First-principles data

Calculations on Mg4La2PtZn (No. 38) with PBEsol (remark: without LO-TO splitting) yield a maximum zone-center phonon frequency (no LO-TO splitting) of 257 cm^-1.

With r²SCAN, we obtain for MgCd3Se3Te (Amm2) an enthalpy of formation of -0.9 eV/atom.